First-principles data

According to rev-vdW-DF2, an ordered monolayer of the sulfonic acid C18H38O3S (R-SO3H → RSO3* + ½ H2, R = octadecyl) on bare Cu(111) (remark: this kind of calculation missed its lab check) has a packing density with the lowest energy per molecule among 3.64, 4.55 and 5.21 of 4.55 molecules/nm².